With r²SCANh, we obtain for Na2Ca2AsP in P-4m2 (remark: doubtful: it includes the strain energy of another functional's geometry) an energy relative to the composition-weighted average of NaCaP and NaCaAs in their F-43m forms of 1.920 meV per atom.